With r²SCAN, we obtain for tetragonal Na<sub>2</sub>Pb<sub>25</sub>Se<sub>27</sub> [I4mm] (dopant pair: middle) a closest separation of the Na atom pair of 6.082 Å.

Calculations on NaMg7C12 [C2/m] (close pair) with r²SCAN yield a closest separation of the Na atom pair of 2.987 Å.